First-principles data

* GaB<sub>4</sub>P<sub>5</sub> (R3m, no. 160): DFT-LDA atomic volume 13 Å³/atom
* Pb<sub>6</sub>S<sub>3</sub>Se<sub>2</sub>Te (P3m1, no. 156): r2SCAN+rVV10 hole conductivity effective mass (directional harmonic mean) 0.439 mₑ
* Sc<sub>7</sub>ZrSb<sub>4</sub> (I-42m, no. 121): BLYP (remark: doubtful: it includes the strain energy of another functional's geometry) formation enthalpy -0.7 eV atom⁻¹
* AlCu<sub>5</sub> (Cmmm, no. 65), lattice parameters set to Ni<sub>5</sub>Al values: DFT (PBEsol) theoretical E<sub>gap</sub> 0.0 eV
* ordered Rb<sub>0.5</sub>K<sub>0.5</sub>Sr<sub>0.75</sub>Ca<sub>0.25</sub>P (Fmm2, no. 42): optB88-vdW theoretical E<sub>gap</sub> 1.0 eV
* ordered CdS<sub>0.25</sub>Se<sub>0.25</sub>Te<sub>0.5</sub> (Cm, no. 8): DFT (PBEsol) B<sub>0</sub> 47 GPa
* ordered W<sub>0.8</sub>Mo<sub>0.2</sub>N (P-6m2, no. 187): DFT (PBEsol) lattice constant a 2.840 angstrom, unit-cell edge length c 14.37 angstrom, ρ 14.91 g/cm³, average distance from each atom to its closest neighbor 2.168 angstrom
* MgSnP2 (I-42d), +2.4% uniaxial strain along [110]: HSE06 hybrid DFT theoretical E<sub>gap</sub> 2.0 eV
* BeCd<sub>4</sub>Te<sub>5</sub> (R3m, no. 160), -1% [0001] uniaxial strain: HSE06 hybrid DFT theoretical E<sub>gap</sub> 1.8 eV
* WHfSe<sub>4</sub> (C2/m, no. 12): rVV10 (remark: without LO-TO splitting) highest Γ-point phonon frequency 233 cm⁻¹
* Zn<sub>2</sub>AuMgSe<sub>4</sub> (I-42m, no. 121), (001) biaxial strain, ε = -1.2%: PET-OMAD-S (machine-learned potential) lowest Γ-point phonon frequency excluding acoustic modes (imaginary reported as negative) 35.99 cm⁻¹
* Ag<sub>4</sub>PdRh (Pmmm, no. 47): SevenNet-0 (machine-learned potential) B<sub>0</sub> 105 GPa
* NaBZrO<sub>4</sub> (I-4, no. 82): HISS elastic modulus C<sub>13</sub> 32.82 GPa, elastic modulus C<sub>33</sub> 96.54 GPa, elastic modulus C<sub>44</sub> 22.21 GPa, VRH Poisson's ratio 0.272, polycrystalline longitudinal sound velocity 5.485 km/s, isotropic aggregate V<sub>S</sub> 3.070 km/s
* VPd2Cu (P4/mmm): HSE06 hybrid DFT elastic modulus C<sub>13</sub> 138.2 GPa, elastic modulus C<sub>33</sub> 235.3 GPa, elastic modulus C<sub>44</sub> 93.35 GPa, VRH Poisson's ratio 0.329, polycrystalline longitudinal sound velocity 5.189 km/s, isotropic aggregate V<sub>S</sub> 2.618 km/s
* Bi<sub>2</sub>GaScS<sub>6</sub> (Pm, no. 6): HSE06 hybrid DFT theoretical smallest direct gap 1.697 eV
* ordered AlP<sub>0.2</sub>As<sub>0.4</sub>Sb<sub>0.4</sub> (R3m, no. 160): HSE06 hybrid DFT (remark: doubtful: it includes the strain energy of another functional's geometry) formation enthalpy -0.5 eV atom⁻¹
* Sr<sub>2</sub>Ca<sub>2</sub>Cd<sub>2</sub>P<sub>2</sub>BiSb (Cm, no. 8): PET-OMAD-S (machine-learned potential) B<sub>0</sub> 40 GPa
* ZnZr<sub>5</sub> (P-62m, no. 189), [1-100], [11-20] shear strain component = +0.75%: MACE-MPA-0 (machine-learned potential) lowest Γ-point phonon frequency excluding acoustic modes (imaginary reported as negative) 69.02 cm⁻¹
* ordered Mg<sub>0.2</sub>Cd<sub>0.8</sub>Te (I-4m2, no. 119), (001) biaxial strain, ε = -2%: HSE06 hybrid DFT lattice constant a 4.537 angstrom, unit-cell edge length c 33.51 angstrom, ρ 5.353 g/cm³, average distance from each atom to its closest neighbor 2.816 angstrom, shortest bond length from Te to its first coordination sphere 2.789 angstrom, maximum first-shell bond length around tellurium 2.831 angstrom
* NiZr<sub>2</sub>Y (P4mm, no. 99): DFT (PBEsol) B<sub>0</sub> 86 GPa
* MgHg3S2Te2 (R3m), +2% biaxial strain in the (0001) plane: PBEsol+D3(BJ) E(ε) − E(0) 5.281 meV per atom, average in-plane stress (tensile positive) 1.512 GPa
* CdAgCuGeTe<sub>4</sub> (I-4, no. 82): DFT (PBEsol) formation enthalpy -0.1 eV atom⁻¹
* W<sub>2</sub>HfTa<sub>3</sub> (P4/mmm, no. 123): PET-OMat-S (machine-learned potential) elastic modulus C<sub>44</sub> 46.06 GPa, VRH Poisson's ratio 0.371, polycrystalline longitudinal sound velocity 3.882 km/s, isotropic aggregate V<sub>S</sub> 1.760 km/s, Debye temperature Θ<sub>D</sub> from the average sound velocity 225.0 K
* Y2Ge2O7 (C2/m), +2% biaxial strain in the (001) plane: r2SCAN meta-GGA E(ε) − E(0) 6.188 meV per atom, average in-plane stress (tensile positive) 3.477 GPa